Simulation summary

Formula & Symmetry & Method & Remark & Volume [Å³/atom] \\
\hline
Pb2SnSe3 & P-3m1 & PBE & - & 29 \\
Na2MnV3O8 & R3, #146 & PBE & not the ground state & 11 \\
sodium plumbite (Na2PbO2) & C2/c, #15 & PBE & - & 20 \\
pyrochlore Lu2Zr2O7 & Fd-3m & PBE & - & 13 \\